Calculated properties

With r²SCAN, we obtain for rhombohedral Sc3S2 (R-3m) (biaxial ε∥ = -4.5%, (10-10) plane) an average volume per atom of 18.6 Å³/atom. Calculations on tetragonal NiPtCo3Fe5 (P4mm) (uniaxial strain ε = -1% along [110]) with PBEsol yield an average volume per atom of 11.4 Å³/atom.